Computed values

Task: estimate the r²SCAN result for PdAsTe (P213).
Answer: magnetic moment per atom 0.00 Bohr magnetons per atom

Task: estimate the GGA-PBE result for CsCu$_{4}$Se$_{3}$ (P4/mmm, no. 123).
Answer: magnetic moment per atom 0.00 Bohr magnetons per atom